Simulation summary

With r2SCAN, we obtain for PdPt2Bi (space group Imma) a D(E_F) with spin-orbit interaction of 0.67 per eV per atom.

Calculations on Ba₃Sr₃Ag₂Au (space group P-62m, hexagonal) with r2SCAN yield a D(E_F) with spin-orbit interaction of 0.92 per eV per atom.

With r2SCAN, we obtain for Ca2MnPd3Sb4 (space group P-4m2) a D(E_F) with spin-orbit interaction of 0.37 per eV per atom.

With r2SCAN, we obtain for Sc₅AlSn₃ (space group P6₃/mcm, hexagonal) a D(E_F) with spin-orbit interaction of 0.85 per eV per atom.

Calculations on CaAuZn₃ (space group Cmcm, orthorhombic) with r2SCAN yield a D(E_F) with spin-orbit interaction of 0.42 per eV per atom.

Calculations on Li₂AuGa (space group F-43m, cubic) with r2SCAN yield a D(E_F) with spin-orbit interaction of 0.28 per eV per atom.

With r2SCAN, we obtain for LaMg₂Au₂Ge₂ (space group R-3m, rhombohedral) a D(E_F) with spin-orbit interaction of 0.22 per eV per atom.

Calculations on Hf₃Mn₈Al (space group P3m1, trigonal) with r2SCAN yield a D(E_F) with spin-orbit interaction of 0.63 per eV per atom and a binding energy per atom relative to free atoms (SOC included) of 4.13 eV per atom.

With r2SCAN, we obtain for La₂AgAu (space group Pmn2₁, orthorhombic) a D(E_F) with spin-orbit interaction of 0.62 per eV per atom.

Calculations on La₆Sn₂Si (space group Amm2, orthorhombic) with r2SCAN yield a D(E_F) with spin-orbit interaction of 0.69 per eV per atom.

With r2SCAN, we obtain for TaNi2Al3 (space group P4/mmm) a D(E_F) with spin-orbit interaction of 0.36 per eV per atom and a binding energy per atom relative to free atoms (SOC included) of 5.13 eV per atom.

Calculations on CaNi₂Pt (space group R-3m, rhombohedral) with r2SCAN yield a D(E_F) with spin-orbit interaction of 0.61 per eV per atom and a binding energy per atom relative to free atoms (SOC included) of 4.48 eV per atom.